First-principles data

r²SCAN run on zirconium carbide (#225), Mo interstitial (Mo(i)) finished: Mo Bader charge = 0.98 e, local magnetic moment on Mo = 0 Bohr magnetons, relaxation volume = 27.0 Å^3, nearest Mo–C separation = 1.98 Å, nearest Mo–Zr separation = 2.49 Å
r2SCAN on r2SCAN+rVV10 geometries run on Mo(110), with half a layer of O in threefold hollows (2×1), surface Mo atom (bonded to O and 10 Mo, and to O of the adsorbate; 1.0 Å below the adsorbate-free surface's top heavy atom) beside reacted Hf(OtBu)4 (split into C12H27HfO3 (on O) and C4H9O (on Mo)), coverage 0.55 per nm² (remark: other products may be lower) finished: Q_Bader of Mo (ground state) = 0.62 e, Bader atomic charge q(Mo) in the core-hole final state, hole charge counted = 0.19 e